First-principles data

According to DFT-r2SCAN, Sr₂Cu₂SiGe₅ (space group Amm2, #38) has a density of states within about 0.2 eV of the Fermi energy of 0.194 states/eV per atom.